Task: estimate the r²SCAN+rVV10 result for SrZnSbBr in R-3m.
Answer: electrons per atom (filled shells, Br 4p) 5.7 and band centre from the valence band top (filled shells, Br 4p) -3.98 eV

Q: What does r²SCAN+rVV10 give for C17H16O3S in P-1?
A: The electrons per atom (filled shells, C 2p) is 2.9, the band centre from the valence band top (filled shells, C 2p) is -4.95 eV, the electrons per atom (filled shells, H 1s) is 0.7, the band centre from the valence band top (filled shells, H 1s) is -5.56 eV, the electrons per atom (filled shells, O 2p) is 4.6 and the band centre from the valence band top (filled shells, O 2p) is -4.32 eV.

Q: What does DFT-r2SCAN give for HfCu2Zn3 in P6/mmm?
A: The electrons per atom (filled shells, Hf 5d) is 3.5, the band centre from the Fermi level (filled shells, Hf 5d) is -2.24 eV, the electrons per atom (filled shells, Cu 3d) is 9.7, the band centre from the Fermi level (filled shells, Cu 3d) is -3.69 eV, the electrons per atom (filled shells, Zn 3d) is 10 and the band centre from the Fermi level (filled shells, Zn 3d) is -7.71 eV.

Task: estimate the r²SCAN+rVV10 result for Ba3Ge2As4 in C2/c.
Answer: electrons per atom (filled shells, Ba 5p) 6.0, band centre from the valence band top (filled shells, Ba 5p) -13.02 eV, electrons per atom (filled shells, Ge 4s) 1.4, band centre from the valence band top (filled shells, Ge 4s) -8.69 eV, electrons per atom (filled shells, Ge 4p) 2.5 and electrons per atom (filled shells, As 4s) 1.7

Task: estimate the DFT-r2SCAN result for Ti2CrB6 in P6/mmm.
Answer: electrons per atom (filled shells, Ti 3d) 2.9, band centre from the Fermi level (filled shells, Ti 3d) -3.30 eV, electrons per atom (filled shells, Cr 3d) 5.0, band centre from the Fermi level (filled shells, Cr 3d) -2.71 eV, electrons per atom (filled shells, B 2p) 2.6 and band centre from the Fermi level (filled shells, B 2p) -5.43 eV

Task: estimate the r²SCAN+rVV10 result for C14H8N4S6 in P-1.
Answer: electrons per atom (filled shells, S 3p) 3.8 and band centre from the valence band top (filled shells, S 3p) -4.73 eV

Q: What does DFT-r2SCAN give for CrMnPd6 in P4/mmm?
A: The electrons per atom (filled shells, Cr 3d) is 4.8, the band centre from the Fermi level (filled shells, Cr 3d) is -1.81 eV, the electrons per atom (filled shells, Mn 3d) is 5.4, the band centre from the Fermi level (filled shells, Mn 3d) is -3.00 eV, the electrons per atom (filled shells, Pd 4d) is 9.4 and the band centre from the Fermi level (filled shells, Pd 4d) is -2.75 eV.

Task: estimate the r²SCAN+rVV10 result for Cs2AgHgCl6 in I4/mmm.
Answer: electrons per atom (filled shells, Cl 3p) 5.6 and band centre from the valence band top (filled shells, Cl 3p) -2.30 eV

Task: estimate the DFT-r2SCAN result for Ba8RhAu3 in C222.
Answer: electrons per atom (filled shells, Ba 5p) 6.0, band centre from the Fermi level (filled shells, Ba 5p) -14.45 eV, electrons per atom (filled shells, Rh 4d) 9.1, band centre from the Fermi level (filled shells, Rh 4d) -1.92 eV, electrons per atom (filled shells, Au 5d) 9.8 and band centre from the Fermi level (filled shells, Au 5d) -4.89 eV

Task: estimate the DFT-r2SCAN result for La2YCoSn in P4/mmm.
Answer: electrons per atom (filled shells, Co 3d) 7.9, band centre from the Fermi level (filled shells, Co 3d) -2.25 eV, electrons per atom (filled shells, Sn 5s) 1.4, band centre from the Fermi level (filled shells, Sn 5s) -6.84 eV, electrons per atom (filled shells, Sn 5p) 3.2 and band centre from the Fermi level (filled shells, Sn 5p) -1.53 eV

Q: What does DFT-r2SCAN give for BaPt2Cu in R3m?
A: The electrons per atom (filled shells, Ba 5p) is 6.0, the band centre from the Fermi level (filled shells, Ba 5p) is -13.99 eV, the electrons per atom (filled shells, Pt 5d) is 9.2, the band centre from the Fermi level (filled shells, Pt 5d) is -3.30 eV, the electrons per atom (filled shells, Cu 3d) is 9.8 and the band centre from the Fermi level (filled shells, Cu 3d) is -2.92 eV.

Task: estimate the DFT-r2SCAN result for LaCu4Zn in F-43m.
Answer: electrons per atom (filled shells, Zn 3d) 10 and band centre from the Fermi level (filled shells, Zn 3d) -7.40 eV

Task: estimate the r²SCAN+rVV10 result for Rb2MgSnSe4 in I-42m.
Answer: electrons per atom (filled shells, Rb 4p) 6.0, band centre from the valence band top (filled shells, Rb 4p) -10.25 eV, electrons per atom (filled shells, Sn 5s) 1.2, band centre from the valence band top (filled shells, Sn 5s) -7.31 eV, electrons per atom (filled shells, Sn 5p) 2.1 and electrons per atom (filled shells, Se 4p) 4.9

Task: estimate the DFT-r2SCAN result for YZr5Si5O20(PO4) in C222.
Answer: electrons per atom (filled shells, Y 4d) 1.2, band centre from the valence band top (filled shells, Y 4d) -3.10 eV, electrons per atom (filled shells, Zr 4d) 1.7, band centre from the valence band top (filled shells, Zr 4d) -3.52 eV, electrons per atom (filled shells, Si 3p) 0.8 and band centre from the valence band top (filled shells, Si 3p) -4.13 eV

Q: What does DFT-r2SCAN give for Y5Sc4Pd4 in I4/m?
A: The electrons per atom (filled shells, Y 4d) is 2.0, the band centre from the Fermi level (filled shells, Y 4d) is -1.63 eV, the electrons per atom (filled shells, Sc 3d) is 1.8, the band centre from the Fermi level (filled shells, Sc 3d) is -1.28 eV, the electrons per atom (filled shells, Pd 4d) is 9.3 and the band centre from the Fermi level (filled shells, Pd 4d) is -3.59 eV.

Q: What does DFT-r2SCAN give for Ca6AuIn3 in P21/m?
A: The electrons per atom (filled shells, Au 5d) is 9.8, the band centre from the Fermi level (filled shells, Au 5d) is -4.67 eV, the electrons per atom (filled shells, In 5s) is 1.5, the band centre from the Fermi level (filled shells, In 5s) is -5.27 eV, the electrons per atom (filled shells, In 5p) is 3.2 and the band centre from the Fermi level (filled shells, In 5p) is -1.43 eV.